compound  symmetry  theory  reflectivity at 450 nm [%]  reflectivity at 550 nm [%]  reflectivity at 633 nm [%]  reflectivity at 650 nm [%]
HfZr3N  Pm-3m  DFT (r2SCAN)  50  55  53  54